First-principles data

product complex of the gas-phase ligand exchange Al(CH3CH(CH3)O)(CH3)2 + Ga(CH3)3 → Al(CH3)3 + Ga(CH3CH(CH3)O)(CH3)2, multiplicity: singlet
functional: ωB97X-D3(BJ)
interatomic distance R(Al-O) for the bond cleaved during the reaction: 1.82 angstrom
Mayer bond order of the Al–O bond broken in the reaction: 0.69
interatomic distance R(Ga-C) for the bond cleaved during the reaction: 2.16 angstrom
Mayer bond order of the Ga–C bond broken in the reaction: 0.59
aluminum–carbon distance for the bond that the reaction forms: 2.16 angstrom
Mayer bond order of the Al–C bond formed in the reaction: 0.56